First-principles data

Calculations on an O atom (bonded to 3 Ga; 3.89 Å from the defect) at an O vacancy (charge +2; the missing O was bonded to 3 Ga; nearest metals Ga at 1.5 Å, Ga at 2.0 Å, Ga at 2.8 Å, Ga at 3.0 Å and Ga at 3.4 Å) in amorphous gallium zinc oxide with an atomic Ga:Zn ratio of 5:1 with r²SCAN (remark: not checked against measurements; a learned potential made the glass; without the cell's charged background, about 0.2 eV higher per unit of positive charge; with the core hole its sign may differ) yield an initial-state O 1s binding-energy shift (relative to its element's mean in the defect-free film) of 0.25 eV and an initial-state O 1s binding-energy shift (relative to the same atom without the defect) of 0.52 eV.
Calculations on a C atom (in C2H5; bonded to 2 H and C, and to Pt of the surface; one of 2 alike) of the adsorbed product of the step ZnEt* → Zn* + Et* (earlier: ZnEt2 dissociates at its bond to Et) on clean Pt(111) (at a coverage of 0.94/nm²) with r2SCAN on r2SCAN+rVV10 geometries (remark: the program warned about the relaxation's electronic state; the product may have lower forms) yield a Bader charge of C (ground state) of -0.07 e, a Bader charge of C (with the core hole, counting its charge) of -1.02 e, an adsorbate's gain of Bader electrons with the core hole (which overstates the charge transfer) of 0.82 and a range of the initial-state C 1s shifts over the like atoms (highest less lowest) of 0.08 eV.
Calculations on Ca-doped polar orthorhombic Hf₀.₇₅Zr₀.₂₅O₂ (Pca2₁) with Ca on 3.12% of cation sites and charge-compensating vacancies on 1.56% of O sites (zero stress, one Hf₂₃Zr₈CaO₆₃ special quasirandom structure (SQS)) with r2SCAN+rVV10 yield a volume per cation site of 33.47 Å³ and a mean polar displacement of the anions from their fluorite sites of 0.277 Å.
Calculations on bcc Ta Σ9 (114)[1-10] symmetric tilt grain boundary, N diffusion with PBEsol (remark: the same calculation in r2SCAN missed its lab check) yield a migration barrier of the interstitial N (along [1-10]) of 2.02 eV and a migration barrier of the interstitial N (along [22-1]) of 2.02 eV.
With r2SCAN ΔSCF, we obtain for a Ga atom (with a share of the trapped electrons; neighbours O at 1.89, 1.93 and 1.98 Å; nearest metal Ga at 2.54 Å; 1.55 Å from the defect) at an O vacancy (charge 0; the missing O was bonded to 2 Ga and 1 Zn; nearest metals Ga at 1.5 Å, Ga at 1.7 Å, Zn at 2.5 Å, Ga at 3.5 Å and Ga at 3.8 Å) in amorphous Ga-Zn oxide (Ga:Zn = 1:1) (remark: not checked against measurements; a learned potential made the glass) a core-level Ga 2p binding-energy shift (relative to its element's mean in the defect-free film) of 0.04 eV.
Calculations on the band of the antisymmetric C-H stretch of CH3 bonded to N (the highest in wavenumber of 3 such; one mode per cell) at the reacting site after the step Hf(NMe2)4 → Hf(NMe2)3* + NMe2* on bare AlN(10-10) (0.9 nm² surface cell) with r2SCAN+rVV10 (remark: not checked against measurements; the product may have lower forms) yield an infrared intensity (per cell, field normal to the surface) of 0.0 km/mol.
With RPBE//rev-vdW-DF2, we obtain for the reaction Ti(N(CH3)2)2(Cp)* → Ti(N(CH3)2)(Cp)* + N(CH3)2* on Si/Ti-terminated C54-TiSi2(131) (axes a < b < c) (remark: no saddle was found on the path) an energy of the proposed path's top above the adsorbed reactant of 0.01 eV.
Calculations on Co(CH₃C(O)CHC(CH₂)O)(acac)2(ads) → Co(acac)2(ads) + CH₃C(O)CHC(CH₂)O(ads) on Co(0001) (acac: acetylacetonate) with optB88-vdW//rev-vdW-DF2 (remark: this method puts whole depositions too far uphill) yield a reaction energy (each species adsorbed separately) of -0.22 eV.
With r2SCAN on r2SCAN+rVV10 geometries, we obtain for a vacuum-separated Hf₀.₅Zr₀.₅O₂ (001) slab containing 6 cation layers and constructed from the monoclinic structure (space group P21/c) (Hf and Zr alternating by plane, 2×1 in-plane cell, bare surfaces, substitutional Zn on Hf (1) and O vacancies (1) per 53 Å² cell, dopants in the outermost cation layer at the face with the lower undoped vacuum level) (remark: not checked against measurements) a solution energy (taking up wurtzite ZnO and giving off monoclinic HfO2) of -0.228 eV per Zn and a change on doping in the vacuum-level step (face with the higher vacuum level before doping minus face with the lower vacuum level before doping) of 0.04 eV.
With ωB97X-D3(BJ), we obtain for gaseous Ti(OMe)4(SMe2)⁻ (doublet, anion of: (dimethyl sulfide)tetramethoxotitanium) a largest O-Ti-S angle of 180 degrees.
Calculations on the reaction 1/2 [ScBr3]2(g) + 4 SiHCl3(g) → ScSi(s) + 3 SiBrCl3(g) + 1/2 H2(g) + 3 HCl(g) with ωB97M-V with measured sublimation enthalpies and rev-vdW-DF2's formation energy of the solid (remark: this method missed its lab check) yield a reaction enthalpy at 298 K of 3.52 eV.
With r²SCAN, we obtain for a Zn atom (bonded to 4 O; 2.23 Å from the defect) at interstitial H (charge +1; as a hydroxyl; nearest metals Zn at 2.2 Å, Zn at 2.4 Å, Zn at 2.6 Å, Zn at 2.7 Å and In at 2.8 Å) in amorphous indium zinc oxide with an atomic In:Zn ratio of 1:5 (remark: such values missed their lab check; a learned potential made the glass) a quadrupole coupling C_Q of ⁶⁷Zn of -12.8 MHz and a field-gradient asymmetry η of 0.84.